{"formula": "Ag3GeInO5", "sg": "#2", "xc": "DFT (r2SCAN)", "density [g/cm³]": 7.21, "energy above competing phases [meV/atom]": 67}
{"formula": "Lu2Mn2O5", "sg": "Pnnm", "xc": "r2SCAN+U", "density [g/cm³]": 7.59}
{"formula": "Ca2ZrO4", "sg": "P21/c", "xc": "DFT (r2SCAN)", "density [g/cm³]": 3.96, "energy above competing phases [meV/atom]": 49, "cohesive energy [eV/atom]": 6.48}
{"formula": "SrCuGaP2", "sg": "P21/c", "xc": "DFT (r2SCAN)", "density [g/cm³]": 4.88, "cohesive energy [eV/atom]": 3.80}
{"formula": "CdRhSiY", "sg": "#63", "case": "non-spin-polarized", "xc": "DFT (r2SCAN)", "density [g/cm³]": 6.98, "cohesive energy [eV/atom]": 4.64, "states at Fermi level [per eV per atom]": 0.467}
{"formula": "La3Ta2Zr5", "sg": "#6", "xc": "DFT (r2SCAN)", "density [g/cm³]": 7.63, "energy above competing phases [meV/atom]": 37, "cohesive energy [eV/atom]": 5.58, "states at Fermi level [per eV per atom]": 0.89}
{"formula": "CHfZr2", "sg": "#166", "xc": "DFT (r2SCAN)", "density [g/cm³]": 8.36, "energy above competing phases [meV/atom]": 41, "cohesive energy [eV/atom]": 6.87, "states at Fermi level [per eV per atom]": 0.48}
{"formula": "BFeSe3", "sg": "#12", "xc": "r2SCAN+rVV10", "density [g/cm³]": 5.44, "energy above competing phases [meV/atom]": 68, "cohesive energy [eV/atom]": 4.10}
{"formula": "SrFeF5", "sg": "C2/c", "xc": "DFT (r2SCAN)", "density [g/cm³]": 3.53, "energy above competing phases [meV/atom]": 33, "cohesive energy [eV/atom]": 4.85}
{"formula": "gallium (Ga)", "sg": "#225", "case": "non-spin-polarized", "xc": "DFT (r2SCAN)", "density [g/cm³]": 6.49, "cohesive energy [eV/atom]": 2.70, "states at Fermi level [per eV per atom]": 0.40, "lab value": "Ga (Cmce): cohesive energy 2.82 eV per atom (sublimation energy); Ga (alpha (A11), Cmce): density 5.91 g/cm³"}
{"formula": "MnTa7Nb8S8", "sg": "P4mm", "xc": "r2SCAN+rVV10", "density [g/cm³]": 9.56, "energy above competing phases [meV/atom]": 51, "cohesive energy [eV/atom]": 6.61, "states at Fermi level [per eV per atom]": 0.54}
{"formula": "CdFe4O12V2", "sg": "#194", "xc": "r2SCAN+U", "density [g/cm³]": 4.50, "energy above competing phases [meV/atom]": 86}